r2SCAN+rVV10 run on Bi2Hf5S13 [P2/m] finished: formation enthalpy = -1.41 eV per atom
HSE06 run on bridgmanite (magnesium metasilicate) [#62] finished: theoretical smallest direct gap = 8.04 eV; vs measured: MgSiO3 (enstatite, Pbca): band gap 8.8 eV (300 K, normal-incidence specular reflectance)
HSE06 run on P2O2F4 [#2] finished: theoretical smallest direct gap = 7.14 eV
r²SCAN run on SnSi2O5 [C2/c] finished: formation enthalpy = -2.52 eV per atom